Calculated properties

crystal  space group  system  lab value  method  remark  result
BiSbTe3  Cm  -  BiSbTe3 (R-3m): hole mass 0.14 m_e (single crystal, cyclotron mass, field normal to sample surface, p-type metallic sample, Shubnikov-de Haas oscillations)  MGGAC  -  directionally averaged hole effective mass (harmonic mean) 0.210 mₑ
FePd5  P-62m  -  -  DFT (PBEsol)  -  lowest zone-center optical phonon frequency (negative if imaginary) 109.4 cm-1
Mg6HfZr2In3  C2/m  -  -  r2SCAN meta-GGA  -  V/N 21 Å3/atom
SrHgC2O6  R-3  -  -  DFT (PBEsol)  -  lowest zone-center optical phonon frequency (negative if imaginary) 39.36 cm-1; direction-averaged optical dielectric constant 3.435; polarization-averaged long-wavelength refractive index 1.853; birefringence (n_e − n_o) -0.298
ScLa2Y  P4/mmm  -  -  DFT-LDA  -  DOS near E_F (about ±0.2 eV) 1.384 states/eV per atom; mean magnitude of the group velocity on the Fermi surface 3.044 10⁵ m/s
Sr2MnO3  Immm  -  -  HSEsol  -  V/N 14 Å3/atom
ScAlN2  R-3m  at 10 GPa  -  r2SCAN meta-GGA  -  relative change in volume ΔV/V_0 -3.811 %
LaYPdCu  Amm2  -  -  DFT (PBEsol)  -  polycrystalline Poisson's ratio ν (Hill average) 0.369; polycrystalline longitudinal sound velocity 3.702 km/s; transverse acoustic velocity v_T in polycrystalline form 1.686 km/s; elastic Debye temperature θ_D 199.5 K
Pb3SSe2  P-3m1  -  -  TASK  doubtful  electron effective mass m* 0.19 mₑ
RuNiAg2  Fm-3m  -  -  PET-OMat-S (machine-learned potential)  -  V/N 15 Å3/atom
Zr4CN3  Amm2  on the lattice of Nb4CN3  -  DFT (PBEsol)  -  electron-phonon resistivity at 300 K 34 micro-ohm cm
Nb2MoNi  P4/mmm  -  -  DFT (PBEsol)  -  V/N 15 Å3/atom